Simulation summary

## magnesium metasilicate post-perovskite
DD-PBE0 results
computed widest gap near the Fermi level: 8.569 eV
computed gap between filled and empty levels: 8.569 eV
experiment: MgSiO3 (enstatite, Pbca): band gap = 8.8 eV (300 K, normal-incidence specular reflectance)

## Mg2Pb3SSe3Te [Imm2, No. 44]
DFT-r2SCAN results
density: 6.606 g/cm³
mean distance to the nearest neighbour: 2.849 Å
lattice constant a: 4.131 Å
lattice constant b: 6.127 Å
lattice constant c: 21.19 Å
mean distance from Te to its 6 nearest neighbours: 3.110 Å

## AlPd2Sr [R-3m, No. 166]
DFT-PBEsol results
formation energy: -0.72 eV/atom

## AlC2Cr4Ge(11-20) slab [P-6m2, No. 187], 7.1 Å film
DFT-r2SCAN results
remark: doubtful
net magnetic moment: 0.83 μB/atom